Computed values

compound	symmetry	theory	result
PtNi₆Co₅	#65	r²SCAN	density of states at the Fermi energy including spin-orbit interaction 0.74 per eV per atom; E_coh with spin-orbit coupling 4.67 eV/atom
HfTiSnC	P-6m2	r²SCAN	density of states at the Fermi energy including spin-orbit interaction 0.41 per eV per atom
SrCaNi8Sn4	I422	r²SCAN	density of states at the Fermi energy including spin-orbit interaction 0.63 per eV per atom
Bi₂AuSb₂	#12	r2SCAN+rVV10	density of states at the Fermi energy including spin-orbit interaction 0.48 per eV per atom
Sn₂Ni₉Ti	#123	r²SCAN	density of states at the Fermi energy including spin-orbit interaction 0.39 per eV per atom
Sc2Ni3Sn2	R3m	r²SCAN	density of states at the Fermi energy including spin-orbit interaction 0.60 per eV per atom
Sr₂Pd₄Ge₃Bi	#115	r²SCAN	density of states at the Fermi energy including spin-orbit interaction 0.45 per eV per atom
HfSc₂Cs₃Te₆	#12	r2SCAN+rVV10	density of states at the Fermi energy including spin-orbit interaction 0.42 per eV per atom
CuY₂Sb₄	#115	r2SCAN+rVV10	density of states at the Fermi energy including spin-orbit interaction 0.32 per eV per atom
Mn₁₂Hf₂P₇	#174	r²SCAN	density of states at the Fermi energy including spin-orbit interaction 0.53 per eV per atom; E_coh with spin-orbit coupling 4.24 eV/atom
Au₄PdSc	#12	r²SCAN	density of states at the Fermi energy including spin-orbit interaction 0.40 per eV per atom
ZnAu₂AgMg	#11	r²SCAN	density of states at the Fermi energy including spin-orbit interaction 0.24 per eV per atom